tetragonal Al2 Se4 Te1 in I4/m, under biaxial strain of +2% in the (001) plane by r²SCAN => strain-induced change in total energy 2.042 meV atom⁻¹, average in-plane normal stress (+ tensile, − compressive) 0.622 GPa